DFT results

Within an optimally tuned hybrid with spin-orbit coupling, GaGeSe (space group R-3m) is found to have a computed energy band gap of 1.14 eV.
The (001) surface of monoclinic BeB<sub>2</sub>CN<sub>4</sub> (space group Cm, #8) was studied in r2SCAN+rVV10, where its γ<sub>surf</sub> equals 0.20 J/m^2.
Within DFT (r2SCAN), the (10-1) surface of monoclinic La<sub>2</sub>Si<sub>2</sub>As<sub>2</sub>P<sub>3</sub>H (space group P2<sub>1</sub>, #4) is found to have a γ<sub>surf</sub> of 0.67 J/m^2.
Mg3HgPo4 (space group Pmn21) was studied in r2SCAN+rVV10, where its modulus of elasticity in shear equals 10 GPa and its elastic modulus (E) equals 27 GPa.
Within DFT (r2SCAN), hexagonal SnMgNa<sub>2</sub> (space group P6<sub>3</sub>/mmc, #194) is found to have a crystal density of 2.85 g/cc, an E<sub>compound</sub> − E<sub>competing</sub> phases of -39 meV per atom and an atomization energy per atom of 2.07 eV/atom.
orthorhombic Ta<sub>2</sub>PbO<sub>6</sub> (space group Pnma, #62) was studied in DFT (r2SCAN), where its modulus of elasticity in shear equals 73 GPa and its elastic modulus (E) equals 186 GPa.
Within ensemble Monte Carlo (on r2SCAN's valleys corrected by HSE06), rhombohedral ZnMgS<sub>2</sub> (space group R3m, #160) (bands: hse06, direction: fastest, kelvin: 300, field: 100, length: 50) is found to have a maximum electron drift velocity of 1.90 10⁷ cm/s, a field strength at which the electron drift velocity rises to 90% of its maximum of 82 kV/cm, a field E<sub>peak</sub> of maximum electron drift velocity of 110 kV/cm, a drop in electron drift velocity from its peak to its value at twice the peak field of 28 %, an electron v<sub>d</sub> (100 kV/cm) of 1.88 10⁷ cm/s and an ensemble-averaged electron energy at a field strength of 100 kV/cm of 0.247 eV.
Within hybrid DFT (HSE06), trigonal Zn<sub>2</sub>CdP<sub>2</sub> (space group P-3m1, #164) is found to have a computed energy band gap of 0.08 eV.
Within DFT (r2SCAN), SrIr2P2 (space group P3221) is found to have a crystal density of 9.54 g/cc, an E<sub>compound</sub> − E<sub>competing</sub> phases of -100 meV per atom and an atomization energy per atom of 5.60 eV/atom.
Within DFT (r2SCAN), orthorhombic MgMnVB<sub>2</sub>O<sub>6</sub> (space group Pnn2, #34) (temperature: 300) (remark: without scattering by spins) is found to have a r2SCAN Boltzmann-transport lattice thermal conductivity κ<sub>l</sub> along the best-conducting direction at 300 K of 9.04 W m⁻¹ K⁻¹, a Tr(κ<sub>L</sub>)/3 of the isotopically pure material at 300 K (BTE, r2SCAN functional) of 8.33 W m⁻¹ K⁻¹, a r2SCAN phonon thermal conductivity in the a direction at 300 K from Boltzmann transport theory of 9.04 W m⁻¹ K⁻¹, a κ<sub>L</sub> along b at 300 K (r2SCAN, phonon BTE) of 8.01 W m⁻¹ K⁻¹ and a c-axis lattice thermal conductivity at 300 K from the Boltzmann transport equation with r2SCAN of 7.70 W m⁻¹ K⁻¹.
cubic In<sub>3</sub>FeO<sub>6</sub> (space group Ia-3, #206) was studied in r2SCAN+U, where its computed lowest direct bandgap equals 2.22 eV and its computed band gap with SOC equals 2.12 eV.
Within DFT (PBEsol), CaZn2Ga2Ge2 (space group P-3m1) is found to have a crystal density of 5.40 g/cc, an E<sub>compound</sub> − E<sub>competing</sub> phases of 57 meV per atom and a total density of states (TDOS) at E<sub>F</sub> of 0.12 per eV per atom.
Within DFT (r2SCAN), cubic NiCoMnSi (space group F-43m, #216) is found to have a net magnetic moment μ of 1.47 μB per atom.
Within hybrid DFT (HSE06), ZrV(BO3)2 (space group R-3) is found to have a full-QHA orientation-averaged linear expansion coefficient α<sub>L</sub> at 300 K with the HSE06 hybrid functional of 5.1 10⁻⁶/K and a fraction of the positive contribution to thermal expansion canceled by modes with negative Grüneisen parameters at 300 K (HSE06) of 5 %.
The (010) surface of monoclinic NaGeTe<sub>2</sub> (space group P2/c, #13) was studied in r2SCAN+rVV10, where its γ<sub>surf</sub> equals 0.34 J/m^2.
orthorhombic Ni<sub>2</sub>Nb<sub>5</sub>B<sub>5</sub> (space group Cmcm, #63) was studied in DFT (PBEsol), where its bulk resistivity at room temperature equals 23.5 μΩ-cm.
cubic MoHf (space group Pm-3m, #221) was studied in DFT (r2SCAN), where its heat of formation equals 0.05 eV/atom.
Within HSE06+D3, rhombohedral BiGeSe<sub>3</sub> (space group R-3, #148) is found to have a cell volume per atom of 26.2 Å3/atom.
Within a model fitted to full electron-phonon transport (PBEsol, on bands fitted to HSE06's), orthorhombic AlZn<sub>2</sub>PSe<sub>2</sub> (space group Cmc2<sub>1</sub>, #36) (carriers: electrons) is found to have a maximum n-type power factor (direction-averaged, from a model fitted to full matrix elements) of 6.3 μW/(cm K²).
monoclinic AlBe<sub>2</sub>LiGe<sub>4</sub>S<sub>8</sub>Cl<sub>8</sub> (space group C2, #5) was studied in DFT (r2SCAN), where its r2SCAN phonon thermal conductivity in the a direction at 300 K from Boltzmann transport theory equals 0.70 W m⁻¹ K⁻¹, its κ<sub>L</sub> along b at 300 K (r2SCAN, phonon BTE) equals 0.49 W m⁻¹ K⁻¹, its c-axis lattice thermal conductivity at 300 K from the Boltzmann transport equation with r2SCAN equals 0.69 W m⁻¹ K⁻¹, its mean free path above which phonons carry half of the heat at 300 K (Boltzmann transport, r²SCAN) equals 20.5 nm, its Tr(κ<sub>L</sub>)/3 of the isotopically pure material at 300 K (BTE, r2SCAN functional) equals 0.64 W m⁻¹ K⁻¹ and its Γ<sub>4ph</sub>/Γ<sub>total</sub> of heat-carrying phonons at 300 K (r2SCAN, BTE) equals 18.0 %.
cubic BiBa<sub>2</sub>O (space group Fd-3m, #227) was studied in r2SCAN+rVV10, where its net magnetic moment μ equals 0.00 μB per atom.
Within DFT (r2SCAN), rhombohedral TaLuPb<sub>2</sub>O<sub>6</sub> (space group R3, #146) is found to have a heat of formation of -2.60 eV/atom.
Within DFT (r2SCAN), tetragonal GaBeBO<sub>4</sub> (space group I-4, #82) is found to have a bulk elastic modulus of 173 GPa.
Within DFT (r2SCAN), ZnO2 (space group Pa-3) (temperature: 300) is found to have a c-axis lattice thermal conductivity at 300 K from the Boltzmann transport equation with r2SCAN of 12.83 W m⁻¹ K⁻¹.